First-principles data

compound & space group & theory & density of states N(E) averaged over approximately E_F ± 0.4 eV [states/eV per atom] \\
\hline
ZrNiBi & F-43m, No. 216 & HISS & 0.472 \\